{"formula": "Pu₂Rh₂In intermetallic", "sg": "P4/mbm, No. 127", "case": "(100)-oriented surface, 11.1 Å thin film", "xc": "LDA", "magnetic moment [μB per atom]": 1.99}
{"formula": "K2ZrF6", "sg": "C2/c", "case": "(110) surface, 11.3 Å film", "xc": "HSE06", "specific surface energy [J/m2]": 0.30}